DFT results

* Dy2Tl(100) (Pmmn): r²SCAN work function Φ 3.5 eV
* MnPdSb6(10-1) (C2/m): r²SCAN work function Φ 4.7 eV
* TaGa2(012) (Pnma): r²SCAN work function Φ 4.4 eV
* Sc2Rh3In(10-13) (P-3m1): r²SCAN work function Φ 3.9 eV
* LaPdSi2(110) (Cmcm): r²SCAN work function Φ 2.9 eV
* Ba6Sr2Ni (Fm-3m), (331) surface: r²SCAN work function Φ 2.4 eV
* CaBi2 (Cmcm), (021) surface: r²SCAN work function Φ 4.1 eV
* Fe3InSi2 (P6/mmm), (21-31) surface: r²SCAN work function Φ 4.3 eV